First-principles data

sodium aluminum lead oxide (NaAlPb2O6) (R3, No. 146) was studied in HSE06, where its calculated band gap equals 1.8 eV. CsRbGeCl4 (I4mm) (+2% uniaxial strain along [110], other dimensions held) was studied in PBEsol, where its calculated smallest direct gap equals 1.429 eV. sodium scandium bismuth oxide (NaSc2BiO6) (R3, No. 146) was studied in LDA, where its calculated band gap equals 1.6 eV. Within r2SCAN, Au2CdSiTe4 (I-42m, No. 121) is found to have a volume of 31 Å³/atom. vanadium(IV) sulfide (R3m, No. 160) (uniaxial [1-100] strain of -3.6%, laterally clamped) was studied in rVV10, where its density of states within about 0.2 eV of the Fermi level equals 0.469 states/eV per atom, its mean Fermi velocity equals 1.797 10⁵ m/s, its spin polarisation near the Fermi level equals -43.64 %, its largest spin moment on one atom equals 0.736 μB, its energy relative to the unstrained cell equals 12.65 meV/atom and its uniaxial stress, positive in tension equals -6.562 GPa. Within PBEsol, magnesium copper nickel carbide (MgCuNi2C) (P4/mmm, No. 123) is found to have an elastic constant C33 of 317.3 GPa, an elastic constant C44 of 48.62 GPa, a Poisson's ratio (Hill average) of 0.318, a longitudinal speed of sound in a polycrystal of 6.505 km/s, a transverse speed of sound in a polycrystal of 3.362 km/s and an elastic Debye temperature of 502.9 K. Within MS0, AuGa (P21/m) is found to have a density of states within about 0.2 eV of the Fermi level of 0.258 states/eV per atom and a mean Fermi velocity of 9.485 10⁵ m/s. CaIn2Se4 (I422) was studied in optB88-vdW, where its volume equals 28 Å³/atom. Within GFN1-xTB (tight binding), WSi3C4 (Amm2, No. 38) (biaxial ε∥ = -4.5%, (001) plane) is found to have a calculated band gap of 0.0 eV. magnesium scandium hafnium oxide (MgSc2HfO6) (R-3, No. 148) was studied in PET-OMAD-S (machine-learned potential), where its volume equals 12 Å³/atom. Measurements on Cu2GeSe3 (Imm2) find a = 5.589, c = 5.485 Å (298 K, on the paper's own axes) and a density of 5.57 g/cm³. Within r2SCAN, orthorhombic copper germanium selenide is found to have a lattice constant a of 3.987 Å, a lattice constant b of 11.72 Å, a lattice constant c of 5.538 Å, a density of 5.602 g/cm³, a mean distance to the nearest neighbour of 2.386 Å and a shortest distance from Ge to its first shell of neighbours of 2.376 Å. magnesium cadmium zinc oxide (MgCdZn3O5) (Imm2, No. 44) was studied in PBEsol, where its mean electron effective mass equals 0.15 m_e. Within HSE06, magnesium zinc oxide (Mg2Zn5O7) (R3m, No. 160) is found to have a calculated smallest direct gap of 2.792 eV. Within HISS, Co2Ge2Si (P-3m1, No. 164) is found to have a calculated band gap of 0.0 eV. Within r2SCAN, Hg4ZnSe2Te3 (R3m, No. 160) (biaxial ε∥ = -1%, (11-20) plane) is found to have a lattice constant c of 54.46 Å, a density of 7.452 g/cm³, a mean distance to the nearest neighbour of 2.700 Å, a shortest distance from Hg to its first shell of neighbours of 2.646 Å, a longest distance from Hg to its first shell of neighbours of 2.799 Å and a strain normal to the (11-20) plane of 1.058 %. Within PET-MAD-S 1.6 (machine-learned potential), CaLa2Zn3 (P4/mmm) is found to have a lowest optical phonon at the zone centre (negative if imaginary) of 51.55 cm⁻¹. Within PBEsol, RhPt2Zn3 (P4/mmm) is found to have a bulk modulus of 204 GPa. LaMnCoP2 (I-4m2) was studied in HSE06, where its elastic constant C33 equals 120.5 GPa, its elastic constant C44 equals 96.08 GPa, its Poisson's ratio (Hill average) equals 0.217, its longitudinal speed of sound in a polycrystal equals 6.054 km/s, its transverse speed of sound in a polycrystal equals 3.639 km/s and its elastic Debye temperature equals 480.3 K. Within r2SCAN, Na2PdPtP2S8 (Fmmm, No. 69) is found to have a density of 3.315 g/cm³, a mean distance to the nearest neighbour of 2.245 Å, a lattice constant a of 10.35 Å, a lattice constant b of 10.39 Å, a lattice constant c of 12.40 Å and a mean distance from Pd to its 4 nearest neighbours of 2.342 Å. potassium magnesium rhodium chloride (KMgRhCl6) (P312, No. 149) was studied in BEEF-vdW, where its calculated band gap equals 1.7 eV. Bi4P2S3 (P-3m1, No. 164) (fixed Bi4As2S3 cell) was studied in HSE06+D3, where its lowest optical phonon at the zone centre (negative if imaginary) equals -44.30 cm⁻¹. Within HSE06, cesium rubidium palladium sulfide (CsRbPdS2) (Imm2, No. 44) is found to have a lattice constant a of 3.679 Å, a lattice constant b of 7.505 Å, a lattice constant c of 10.19 Å, a density of 4.591 g/cm³, a mean distance to the nearest neighbour of 2.822 Å and a mean distance from Rb to its 17 nearest neighbours of 3.843 Å. LaYIn2O6 (Pmn21) was studied in PBEsol, where its mean electronic relative permittivity equals 4.816 and its long-wavelength refractive index (mean over directions) equals 2.195. SrNiGeZn2 (Cmcm, No. 63) was studied in r2SCAN, where its lowest optical phonon at the zone centre (negative if imaginary) equals 40.87 cm⁻¹.